Simulation summary

Formula & Symmetry & Functional & Result \\
\hline
Rb$_{2}$Mg$_{3}$Mo$_{6}$O$_{16}$ & P6$_{3}$/mmc & DFT-r2SCAN & ρ 5.09 g/cc; energy relative to the most stable decomposition products 48 meV atom⁻¹; atomisation energy per atom 5.48 eV per atom \\
Ta$_{4}$Pd$_{2}$C$_{3}$ & P$\bar{3}$m1 & DFT-r2SCAN & ρ 13.74 g/cc; energy relative to the most stable decomposition products 68 meV atom⁻¹; atomisation energy per atom 7.52 eV per atom; DOS at E$_{F}$ 0.39 per eV per atom \\
LiTmZrSe4 & P4122 & r2SCAN+rVV10 & ρ 5.46 g/cc; energy relative to the most stable decomposition products 17 meV atom⁻¹ \\
ZrTiAl$_{6}$ & P4/mmm & DFT-r2SCAN & ρ 3.77 g/cc; energy relative to the most stable decomposition products 27 meV atom⁻¹; atomisation energy per atom 4.45 eV per atom; DOS at E$_{F}$ 0.36 per eV per atom \\
Cu3TiNb3O11 & R-3c & r2SCAN+U & ρ 5.59 g/cc; energy relative to the most stable decomposition products 29 meV atom⁻¹ \\
Cr3Ru2InGe & P4/nmm & DFT-r2SCAN & ρ 8.66 g/cc; energy relative to the most stable decomposition products 190 meV atom⁻¹; atomisation energy per atom 4.19 eV per atom; DOS at E$_{F}$ 0.73 per eV per atom \\
Hf5Pb2C4 & P-3m1 & DFT-r2SCAN & ρ 12.06 g/cc; energy relative to the most stable decomposition products 47 meV atom⁻¹; atomisation energy per atom 7.00 eV per atom; DOS at E$_{F}$ 0.27 per eV per atom \\
NaTlSr$_{3}$O$_{4}$ & R$\bar{3}$m & r2SCAN+rVV10 & ρ 5.89 g/cc; energy relative to the most stable decomposition products 21 meV atom⁻¹; atomisation energy per atom 4.67 eV per atom \\